First-principles data

Within DFT (r2SCAN), Mn4Pt3CuSb4 [P-43m] is found to have an E_form of -0.49 eV atom⁻¹. Within DFT-PBE, Ge(SeO3)2 [P21/c] is found to have a V/N of 14.9 Å³/atom.